Mn in the Σ = 5 (210) symmetric tilt boundary of fcc Rh, tilt axis [001], replacing Rh, 1.24 solute atoms per nm² / r2SCAN + Landauer transport (remark: this method missed its lab check on pure metals' clean boundaries; what a magnetic solute adds depends strongly on the functional; may not be converged) / spin-up specific resistance: 0.704 fΩ m² / spin-down specific resistance: 0.737 fΩ m²
interstitially incorporated Co in amorphous HfSiO₄, charge +2 e, most stable site in each amorphous cell, cell-averaged / r2SCAN (remark: a learned potential made the glass) / Bader partial charge of cobalt: 1.40 e / total magnetic moment: 3 Bohr magnetons
bare Mo(110), reaction C5H14NSi* + H2O → SiMe3(NMe2) + OH* at a full inhibitor layer of (dimethylamino)trimethylsilane (bound by SiMe3(NMe2) → SiC5H14N* + ½ H2; 2.0 per nm²), 1.54 nm² cell, gas at 10 Pa / transition-state theory on optB88-vdW//r2SCAN+rVV10 (remark: r2SCAN+rVV10 missed its lab check on layers' densities and losses; includes a rearrangement of the surface) / Arrhenius activation energy of the reaction from the adsorbed state at 250 °C: 0.35 eV / log10 of the rate constant from the adsorbed state in s⁻¹ at 250 °C: 9.3
interstitial O in non-crystalline Ga-Zn oxide of metal ratio Ga:Zn = 5:1, where, in charge state 0, a peroxide bond joins an O lying 2.00 Å from Ga and 2.32 Å from Zn to an O lying 1.89 and 1.93 Å from two Ga atoms / r2SCAN (remark: a learned potential made the glass; not checked against measurements, and a related check on crystals missed; a single hole may be bound too weakly; one site in one model) / (0/−) acceptor level below the conduction band: 1.11 eV / (−/2−) double acceptor level below the conduction band: 1.75 eV / (0/−) acceptor level above the valence band: 1.02 eV / (−/2−) double acceptor level above the valence band: 0.39 eV
otherwise H-covered Si(001)-2×1, reaction Si2H6(g) → SiH3* + SiH3* (dissociative adsorption; SiH3 goes to the Si atom and SiH3 to the C atom) at the two atoms of one dimer (bare Si and bare C), 2.36 nm² cell / transition-state theory on r2SCAN+rVV10 (remark: this method missed its lab check on barriers) / base-10 logarithm of the rate constant (s⁻¹) at 800 °C, with the adsorbed state as the initial state: 9.7 / base-10 logarithm of the rate constant (s⁻¹) at 1000 °C, with the adsorbed state as the initial state: 10.0
a-InGaZnO₄ cooled at a rate of 270 × 10¹² K/s, O atom (bonded to 1 In, 1 Ga and 2 Zn at 1.95 to 2.23 Å), sample 4, generated by quenching, no defect introduced / LAK on r2SCAN geometries (remark: such values missed their lab check; a learned potential made the glass) / nuclear quadrupole coupling constant C_Q of ¹⁷O: 2.36 MHz
GaN:Er (25 cat%), layered hexagonal structure with the layers fixed flat, zero external stress, random alloy modelled by one Ga₃₆Er₁₂N₄₈ SQS / r2SCAN+rVV10 / Bader charge of Ga (average): 1.65 e / Bader charge of Er (average): 1.93 e / Bader charge of N (average): -1.72 e
dissociation of Al(N(CH₃)₂)Cl₂* into Al(N(CH₃)₂)Cl* and Cl* on Al-terminated γ-TiAl(110) / optB88-vdW//rev-vdW-DF2 (remark: the same calculation in rev-vdW-DF2 missed its lab check) / forward activation barrier from the adsorbed reactant: 0.26 eV / E_TS − E(gas-phase reactant): -2.20 eV
gas-phase reaction Hf2F8 → 2 HfF4 / r2SCAN+rVV10//PBE0-D3(BJ) (remark: not checked against measurements) / dissociation enthalpy ΔH_diss at 298 K: 102.8 kJ/mol
antipolar orthorhombic (Pbca) Hf0.5Zr0.5O2 with Si on 6.25% of the cation sites, clamped to the polar phase's (111) plane at 0% biaxial strain, in its own lowest orientation, one quasi-random Hf15Zr15Si2O64 cell / LDA (remark: not checked against measurements) / minimum pseudocubic lattice parameter: 4.968 Å / intermediate pseudo-cubic cell parameter: 5.003 Å / largest pseudocubic lattice parameter: 5.174 Å
one H2O molecule on free-standing monolayer h-BN with a ten-atom hole (two fused rings) whose 8 rim atoms each carry one H, the relaxed defect's two sides differ, and one is called the upper / RPBE-D3(0) on r2SCAN+rVV10 geometries (remark: r2SCAN+rVV10 missed its lab check on the few such cases measured; the molecule can also react with the sheet; partly strain, at r2SCAN+rVV10's lattice constant; only a gas that has settled in a well meets a barrier) / ΔE (free gas → permeation TS): -0.306 eV
bare W(110), N atom (in C4H12N2Sn; bonded to 2 C and Sn) of reacted Sn(NMe2)4 (split into C4H12N2Sn (on W) and 2 × C2H6N (on W)), coverage 0.88 per nm² / PBEsol ΔSCF on r2SCAN+rVV10 geometries (remark: its lab check passed, but had no case like this; other products may be lower; the hole is probably overscreened in this small cell; a charge-transfer final state, so the main line may lie higher) / N 1s XPS peak position on a Fermi-referenced binding-energy scale calibrated with one measured line: 398.05 eV
bare Ru(0001), dichlorobis(cyclopentadienyl)hafnium adsorbed on a full inhibitor layer of acetic acid (bound by AcOH → C2H3O2* + ½ H2; 7.6 per nm²), less one molecule per cell,, 1.57 nm² cell / transition-state theory on optB88-vdW//r2SCAN+rVV10 (remark: not checked against measurements; with estimated vibrations) / log10 of the molecular desorption rate constant in s⁻¹ at 150 °C: 11.3 / log10 of the molecular desorption rate constant in s⁻¹ at 250 °C: 12.5
gas-phase dissociative ionization e⁻ + B(O)Me → BMe⁺ + O + 2 e⁻ / PBE0-D3(BJ)//ωB97X-D3(BJ) (remark: not checked against measurements) / thermochemical threshold at 0 K: 17.80 eV
monoclinic ZrO₂ (P2₁/c), ruthenium dopant on a zirconium site, total magnetic moment 2 μB for q = 0 and 1 μB for q = -1 / HISS (remark: the host also self-traps holes; such values missed their lab check) / vertical photoluminescence energy for hole capture at charge -1: 2.22 eV / E_abs for hole photoemission to the valence band from q = 0 (vertical): 4.10 eV
NiAl (Pm3̄m), Fe in solid solution, element-rich limits at μ_i = μ_i(pure element) or where a vacancy formation energy reaches zero, other compounds neglected / PBEsol on r2SCAN geometries (remark: the same calculation in r2SCAN missed its lab check) / equilibrium activation energy for diffusion by the Al vacancy mechanism, relative to its most stable site (Ni-rich limit): 3.28 eV / equilibrium E_a for Al-vacancy-assisted diffusion from the ground-state site, Al-rich: 6.19 eV